Crystal, System, Theory, Remark, Result
amorphous In-Ga-Zn oxide (In:Ga:Zn = 5:1:3), "In atom (neighbours O at 2.15, 2.17, 2.30, 2.32 and 2.45 Å; nearest metal Zn at 3.15 Å; 2.11 Å from the defect) with the most spin in its sphere at an O vacancy (charge +1; the missing O was bonded to 2 In, 1 Ga and 1 Zn; nearest metals In at 2.1 Å, Zn at 2.3 Å, In at 2.6 Å, In at 3.2 Å and Ga at 3.2 Å)", LAK on r²SCAN geometries, a learned potential made the glass; it may ionize in a larger cell; this form is never the stable one in HSE06, Ns↑ − Ns↓ in the atom's PAW sphere 0.142 electrons; p spin population ρp inside the atom's PAW sphere 0.078 electrons; d-projected spin population within the atomic PAW sphere -0.002 electrons
reduced-density amorphous InGaZnO4 (ρ = 5.24 g cm⁻³), "O atom (neighbours Zn at 1.92 Å (which has 4 O), In at 2.07 Å (5 O), In at 2.13 Å (4 O); 2.62 Å from the defect) at an O vacancy holding two H (charge +1; as one H on metal and a hydroxyl; the missing O was bonded to 1 In, 1 Ga and 1 Zn; nearest metals Ga at 1.7 Å, Zn at 2.0 Å, Zn at 2.9 Å, In at 3.0 Å and In at 3.6 Å)", r2SCAN, a learned potential made the glass, Ns↑ − Ns↓ in the atom's PAW sphere 0.011 electrons; p spin population ρp inside the atom's PAW sphere 0.060 electrons
amorphous In-Ga-Zn oxide (In:Ga:Zn = 3:1:2), "Ga atom (neighbours O at 1.80, 1.81 and 1.84 Å; nearest metal Zn at 3.02 Å; 2.02 Å from the defect) at an O vacancy (charge +1; the missing O was bonded to 1 In, 1 Ga and 2 Zn; nearest metals Ga at 2.0 Å, Zn at 2.1 Å, Zn at 2.3 Å, In at 2.6 Å and Ga at 3.3 Å)", HSE06 on r²SCAN geometries, a learned potential made the glass; this form is never the stable one in HSE06, Ns↑ − Ns↓ in the atom's PAW sphere 0.029 electrons; p spin population ρp inside the atom's PAW sphere 0.048 electrons; d-projected spin population within the atomic PAW sphere 0.012 electrons
amorphous In-Ga-Zn oxide (In:Ga:Zn = 1:4:1), "O atom (neighbours Ga at 1.92 Å (which has 5 O), Ga at 1.95 Å (3 O), In at 2.19 Å (5 O); 2.67 Å from the defect) at an O vacancy (charge +1; the missing O was bonded to 3 Ga; nearest metals Ga at 1.8 Å, Ga at 2.4 Å, Ga at 2.8 Å, Ga at 2.9 Å and Ga at 3.1 Å)", HSE06 on r²SCAN geometries, a learned potential made the glass; this form is never the stable one in HSE06, Ns↑ − Ns↓ in the atom's PAW sphere 0.007 electrons; p spin population ρp inside the atom's PAW sphere 0.051 electrons
amorphous In-Ga-Zn oxide (In:Ga:Zn = 1:3:2), "O atom (neighbours Ga at 1.83 Å (which has 3 O), Zn at 1.88 Å (5 O), In at 2.25 Å (6 O); 2.89 Å from the defect) at an O vacancy (charge +1; the missing O was bonded to 2 Ga and 1 Zn; nearest metals Ga at 1.7 Å, Ga at 1.7 Å, Zn at 2.6 Å, Ga at 3.3 Å and Zn at 3.5 Å)", r2SCAN, a learned potential made the glass; this form is never the stable one in HSE06, Ns↑ − Ns↓ in the atom's PAW sphere 0.004 electrons; p spin population ρp inside the atom's PAW sphere 0.046 electrons
amorphous 5:1:6 indium-gallium-zinc oxide, "O atom (neighbours Zn at 1.96 Å (which has 4 O), In at 2.11 Å (6 O), Zn at 2.13 Å (5 O), In at 2.14 Å (4 O); 3.0 Å from the defect) at an O vacancy (charge +1; the missing O was bonded to 3 In and 1 Zn; nearest metals Zn at 1.8 Å, In at 2.3 Å, In at 2.5 Å, In at 2.8 Å and In at 2.9 Å)", LAK on r²SCAN geometries, a learned potential made the glass; it may ionize in a larger cell; this form is never the stable one in HSE06, Ns↑ − Ns↓ in the atom's PAW sphere 0.007 electrons; p spin population ρp inside the atom's PAW sphere 0.074 electrons
amorphous Ga2O3, "Ga atom (neighbours O at 1.83, 1.84, 1.85 and 1.87 Å; nearest metal Ga at 3.03 Å; 4.59 Å from the defect) at an O vacancy (charge +1; the missing O was bonded to 3 Ga; nearest metals Ga at 1.9 Å, Ga at 2.2 Å, Ga at 2.3 Å, Ga at 3.3 Å and Ga at 3.4 Å)", r2SCAN, a learned potential made the glass; this form is never the stable one in HSE06, Ns↑ − Ns↓ in the atom's PAW sphere 0.003 electrons; p spin population ρp inside the atom's PAW sphere 0.003 electrons; d-projected spin population within the atomic PAW sphere 0.002 electrons
amorphous In-Ga-Zn oxide (In:Ga:Zn = 4:2:3), "In atom (neighbours O at 2.07, 2.09, 2.14, 2.24 and 2.28 Å; nearest metal In at 3.23 Å; 2.23 Å from the defect) at an O vacancy holding one H (charge 0; as H on metal; the missing O was bonded to 1 In, 1 Ga and 2 Zn; nearest metals In at 1.7 Å, In at 2.2 Å, In at 2.3 Å, Zn at 2.9 Å and Ga at 3.4 Å)", r2SCAN, a learned potential made the glass; this form is never the stable one in HSE06, Ns↑ − Ns↓ in the atom's PAW sphere 0.002 electrons; p spin population ρp inside the atom's PAW sphere 0.005 electrons; d-projected spin population within the atomic PAW sphere 0.006 electrons